DFT results

Cu3Au-type HfIr₃, neutral oxygen interstitial, 32 atoms per supercell; LDA; density of electronic states g(E) within roughly 0.4 eV on either side of the Fermi level: 0.661 states/eV per atom
TaMoS₂Te₂ (space group P3m1, No. 156); r2SCAN+rVV10 (remark: doubtful); density of electronic states g(E) within roughly 0.4 eV on either side of the Fermi level: 0.422 states/eV per atom
Sn₂Si₂CGe₃ (space group Pm, No. 6), tin-site antimony (next to 2 C), 12.5% Sb doping; PBEsol; density of electronic states g(E) within roughly 0.4 eV on either side of the Fermi level: 0.120 states/eV per atom
CoNiSi2 (space group Pmn21), Sb substituting for Si (site 2 of 2), under -1.5% of biaxial strain in the (100) plane (on the ordered crystal's own axes), 6.25% Sb; LDA; density of electronic states g(E) within roughly 0.4 eV on either side of the Fermi level: 0.322 states/eV per atom
ordered Si₀.₅Sn₀.₅ (space group P3m1, No. 156), tin-site arsenic (next to 3 Si and 1 Sn), 1 of 12 replaced; PBE; density of electronic states g(E) within roughly 0.4 eV on either side of the Fermi level: 0.260 states/eV per atom
RbW₂O₆ (space group Fm3̄m, No. 225), neutral tungsten monovacancy, 36 atoms per supercell; PBEsol (remark: doubtful); density of electronic states g(E) within roughly 0.4 eV on either side of the Fermi level: 0.294 states/eV per atom
Ti₃GeS₄Se₄, 2D slab; PBEsol; density of electronic states g(E) within roughly 0.4 eV on either side of the Fermi level: 0.237 states/eV per atom
Ta₅NbN₆ (space group Pm, No. 6), neutral niobium-on-tantalum antisite defect (site 5 of 5), 24 atoms per supercell; PBEsol; density of electronic states g(E) within roughly 0.4 eV on either side of the Fermi level: 0.116 states/eV per atom
RuMnO₄ (space group Cmmm, No. 65), oxygen-site chlorine (next to 1 Mn and 2 Ru), 12.5% Cl doping; PBEsol (remark: doubtful); density of electronic states g(E) within roughly 0.4 eV on either side of the Fermi level: 0.587 states/eV per atom; spin polarisation of the electronic states near the Fermi level: 7.14 %; net spin magnetic moment per cell: 3.34 μ_B; maximum local spin moment: 2.461 μ_B
W₂CSi (space group P6₃/mmc, No. 194); PBEsol; density of electronic states g(E) within roughly 0.4 eV on either side of the Fermi level: 0.533 states/eV per atom
TaWS3Te (space group P3m1), neutral W vacancy, 24-atom cell; optB88-vdW (remark: doubtful); density of electronic states g(E) within roughly 0.4 eV on either side of the Fermi level: 0.561 states/eV per atom
costibite (CoSbS); PBE; density of electronic states g(E) within roughly 0.4 eV on either side of the Fermi level: 0.249 states/eV per atom
WMoN2 (space group P63/mmc), neutral W vacancy, under +0.75% of biaxial strain in the (0001) plane (on the ordered crystal's own axes), 32-atom cell; optB88-vdW; density of electronic states g(E) within roughly 0.4 eV on either side of the Fermi level: 0.401 states/eV per atom
HfGe2 (space group Cmcm); revTPSS; density of electronic states g(E) within roughly 0.4 eV on either side of the Fermi level: 0.276 states/eV per atom
IrCo (space group R3̄m, No. 166), biaxial ε_∥ = -1.5% in (0001) ∥ {111}_cubic; PW91 (remark: not the ground state); density of electronic states g(E) within roughly 0.4 eV on either side of the Fermi level: 1.349 states/eV per atom; spin polarisation of the electronic states near the Fermi level: -15.84 %; maximum local spin moment: 1.552 μ_B
TaNbWP₃ (space group P3m1, No. 156); LAK; density of electronic states g(E) within roughly 0.4 eV on either side of the Fermi level: 0.323 states/eV per atom
Nb₂MoN₃ (space group P6̄m2, No. 187); PBE; density of electronic states g(E) within roughly 0.4 eV on either side of the Fermi level: 0.313 states/eV per atom
TaWCo₃Cu (space group R3m, No. 160); LDA; density of electronic states g(E) within roughly 0.4 eV on either side of the Fermi level: 1.319 states/eV per atom
Fe2CoNi (space group Pmmm), Pt substituting for Co, 25% Pt; LDA; density of electronic states g(E) within roughly 0.4 eV on either side of the Fermi level: 1.079 states/eV per atom; spin polarisation of the electronic states near the Fermi level: -38.40 %; net spin magnetic moment per cell: 28.15 μ_B; maximum local spin moment: 2.626 μ_B
Ni₃Zn₃Ge₂ (space group Pmm2, No. 25), germanium-site silicon (site 1 of 2), 25% Si doping; r2SCAN; density of electronic states g(E) within roughly 0.4 eV on either side of the Fermi level: 0.389 states/eV per atom
ScCdSn (space group P6̄2m, No. 189); r2SCAN; density of electronic states g(E) within roughly 0.4 eV on either side of the Fermi level: 0.732 states/eV per atom
Hf5C3N2 (space group R-3m), neutral C vacancy (site 2 of 2), 30-atom cell; PBE (remark: doubtful: it relaxed to a cell whose proportions differ from the given one's by over 8%); density of electronic states g(E) within roughly 0.4 eV on either side of the Fermi level: 0.257 states/eV per atom
SnSi4C3Ge2 (space group P3m1), neutral Ge-on-Si antisite (site 1 of 4), 30-atom cell; PBEsol; density of electronic states g(E) within roughly 0.4 eV on either side of the Fermi level: 0.174 states/eV per atom
Ti2CGe MAX phase (space group P63/mmc), Sc substituting for Ti, 1 in 16; PBE; density of electronic states g(E) within roughly 0.4 eV on either side of the Fermi level: 0.416 states/eV per atom
Zr3TiGaAl3 (space group Pm); r2SCAN; density of electronic states g(E) within roughly 0.4 eV on either side of the Fermi level: 0.676 states/eV per atom; ΔH_mix relative to Ti₄GaAl₃ (Pmmm) and Zr₄GaAl₃ (Pmmm): 19.39 meV atom⁻¹
TiVSiGe (space group Pm, No. 6), germanium-site gallium, -0.8% biaxial strain in the (010) plane (indexed on the ordered cell), 1 in 6; PBE; density of electronic states g(E) within roughly 0.4 eV on either side of the Fermi level: 0.682 states/eV per atom
Sr₂ZrRuO₆ (space group I4/m, No. 87), neutral strontium monovacancy, 30 atoms per supercell; r2SCAN; density of electronic states g(E) within roughly 0.4 eV on either side of the Fermi level: 0.150 states/eV per atom; spin polarisation of the electronic states near the Fermi level: -98.65 %; net spin magnetic moment per cell: 8 μ_B; maximum local spin moment: 1.852 μ_B
MoGeSi (space group Cmcm, No. 63); PBE; density of electronic states g(E) within roughly 0.4 eV on either side of the Fermi level: 0.194 states/eV per atom
Pd5Al3 (space group Pbam), neutral Pd vacancy (next to 5 Al and 7 Pd), 32-atom cell; PBEsol; density of electronic states g(E) within roughly 0.4 eV on either side of the Fermi level: 0.325 states/eV per atom
rutile MnO₂, neutral oxygen monovacancy, 24 atoms per supercell; r2SCAN+rVV10; density of electronic states g(E) within roughly 0.4 eV on either side of the Fermi level: 0.115 states/eV per atom; net spin magnetic moment per cell: 0.009 μ_B; maximum local spin moment: 2.918 μ_B
shandite Rh3Sn2S2 (space group R-3m); r2SCAN+rVV10; density of electronic states g(E) within roughly 0.4 eV on either side of the Fermi level: 0.446 states/eV per atom
fcc Al; PBE+D3(BJ); density of electronic states g(E) within roughly 0.4 eV on either side of the Fermi level: 0.393 states/eV per atom; G_H: 35.08 GPa; isotropic Young's modulus in the Voigt–Reuss–Hill (VRH) scheme: 92.57 GPa; single-crystal elastic constant C11: 124.5 GPa; single-crystal elastic constant C12: 65.92 GPa; single-crystal elastic constant C44: 39.56 GPa [measured: shear modulus = 26 GPa (bulk), Young's modulus = 70 GPa (fcc), C11 = 108 GPa (fcc), C12 = 62 GPa (fcc), C44 = 29 GPa (fcc, single crystal)]